First-principles data

We ran DFT-LDA on W<sub>4</sub>Se<sub>5</sub>Te<sub>3</sub> (Cm) (+1.2% uniaxial strain along [010]) (remark: doubtful) and found that its CBM effective mass is 0.55 m_0.